DFT results

compound & symmetry & system & method & remark & b(⁹¹Zr) (axial hf coupling, A∥ = a + 2b) [MHz] \\
\hline
ordered Hf0.5Zr0.5O2 & Pc, #7 & complex of La replacing Hf and an O vacancy, polar orthorhombic phase, Hf and Zr in alternate (001) planes, charge +2, spin 1/2, on the O site with 2 Hf and 1 Zr at a mean 2.11 Å, about C1 symmetry, nucleus: Zr with 7 O at 2.03 to 2.28 Å, 2.28 Å from the atom with the most spin & PBEsol on HSE06 geometries & the defect's images may have set the spin's place; the isotropic part lacks core polarization & -0.64 \\
baddeleyite (zirconium dioxide) & - & complex of C replacing O and Cl replacing O, charge 0, spin 1/2, on the O site with 4 Zr at a mean 2.21 Å and the O site with 3 Zr at a mean 2.09 Å, about C1 symmetry, nucleus: Zr with 5 O at 2.06 to 2.26 Å, 1 C at 2.31 Å and 1 Cl at 2.43 Å, 2.31 Å from the atom with the most spin & r2SCAN on HSE06 geometries & this charge is never the stable one; the isotropic part lacks core polarization; in a test radical the isotropic part was over 25% off the all-electron value & -4.06 \\